Computed values

CaMgAgGa [F-43m], (110) surface, 12.2 Å film | HSEsol | electronic DOS in a window of about ±0.2 eV centered on the Fermi energy: 0.406 states/eV per atom
(10-10)-oriented rhombohedral Co$_3$Zn surface [R-3m], 5.8 Å slab | PBEsol | electronic DOS in a window of about ±0.2 eV centered on the Fermi energy: 1.069 states/eV per atom | spin polarization near the Fermi level: -61.39 % | largest local spin magnetic moment μ$_{spin}$: 1.817 Bohr magnetons
tetragonal Ta$_3$Cu$_2$ [I4/mmm], neutral tantalum monovacancy (V$_{\mathrm{Ta}}$) (14-fold site), 25-site supercell, μ_Cu at the Cu-rich limit | r2SCAN+SOC (remark: doubtful: it includes the strain energy of another functional's geometry) | E$_f$: 3.14 eV
(3 1 1)-oriented cubic Mn$_3$Pt surface [Pm-3m], 5.4 Å slab | HSE06 (remark: doubtful) | work function φ: 3.85 eV
tetragonal IrCuIn$_4$ [P4/mmm], neutral indium antisite on the copper site (In$_{\mathrm{Cu}}$), 24-site supercell, all Δμ = 0 relative to the elemental phases | PBEsol | E$_f$: 0.55 eV
tetragonal Hf$_2$ZrNbN$_4$ [P4/mmm], neutral niobium antisite on the zirconium site (Nb$_{\mathrm{Zr}}$), 32-site supercell, all Δμ = 0 relative to the elemental phases | PBEsol | E$_f$: 1.32 eV
tetragonal HfZrAg$_2$ [P4mm] | HSE06 | bulk elastic modulus: 116 GPa
(1 0 0)-oriented monoclinic Ca$_2$Pd$_2$Bi surface [C2/c], 14.6 Å slab | r2SCAN | work function φ: 2.88 eV